Calculated properties

At the HSE06 ΔSCF level, an O atom (bonded to 2 Si at 1.62 to 1.63 Å with an angle of 149°; 2.7 Å from the defect's centre; at the Si0.75Ge0.25/SiO2 interface at the channel's lower face) at a Si dangling bond (backed by two Ge and one O) with added CH3 (charge 0; 1.1 Å into the amorphous SiO2 from the Si0.75Ge0.25/SiO2 interface at the channel's lower face) in a stack of HfO2/SiO2 on Si0.75Ge0.25(001) pseudomorphically strained to Si (remark: atoms' shifts narrowly missed their lab check; one small model of the interface; the alloy is an ordered stand-in) shows an O 1s core-level shift relative to the same atom in the defect-free structure of -0.11 eV.
According to a mean-field microkinetic model on r²SCAN+rVV10//rev-vdW-DF2 (worse than guessing on published processes), thermal ALD of Ru on Ru(10-11) from Ru(Me-amd)2(CO)2, then NH3 (doses: 10 Pa for 2 s then 100 Pa for 10 s, with 5 s purges, Me-amd: N,N'-dimethylacetamidinate) (remark: this model missed its lab check; the precursor already loosens a ligand as it lands; the model has no sink for the precursor's carbon, so any that stays limits growth; no growth of Ru, with solid C favoured; that may be false, as this functional puts deposition too far uphill) has a net Ru GPC at 100 °C of 0.00 atoms/nm² and a net Ru GPC at 200 °C of 0.00 atoms/nm².
At the TASK on r²SCAN geometries level, 4H-SiC (space group P6₃mc) in which Mn replaces 2.78% of the Si atoms (1.3×10²¹ cm⁻³) (periodically repeated neutral dopants, k site coordinated by 4 C, r2SCAN lattice constants of the pristine host, site symmetry 3m, no SOC) (remark: not checked against measurements; another form is close in energy, and other methods may prefer it) shows an energy of the lowest majority-spin VBM-derived level relative to the undoped VBM of -0.130 eV, a share of the majority-spin VBM spectral weight carried by the lowest split level of 82 %, an energy shift on doping of the second-lowest component of the split valence band maximum in the majority-spin channel of 1.510 eV and a spectral weight of the next-to-lowest majority-spin level formed by the splitting of the top of the valence band of 13 %.
According to HSE06, a nearest-neighbor Be_{Si}–Mg_{Si} pair in 4H-silicon carbide (4H polytype, charge -1, spin 1/2, on the hexagonal site of Si and the hexagonal site of Si, about C1 symmetry, nucleus: C with 4 Si at 1.88 to 1.91 Å, 2.89 Å from the atom with the most spin) (remark: may be spin-contaminated) has a smallest-magnitude principal value of the ¹³C hyperfine tensor of 4.05 MHz, an A(¹³C) principal value (second largest in magnitude) of 4.72 MHz, a largest-magnitude principal value of the ¹³C hyperfine tensor of 33.2 MHz and a part of the ¹³C hyperfine constant a_iso due to core-electron spin polarization of -10.4 MHz.